rock-salt RaSe (Fm-3m): calculated and measured properties

Density: calculated: DFT (r2SCAN) 6.311 g/cm³; r2SCAN+rVV10 6.43 g/cm³ | lab: 6.43 g/cm³
Lattice constant a: calculated: DFT (r2SCAN) 6.847 Å | lab: 6.8 Å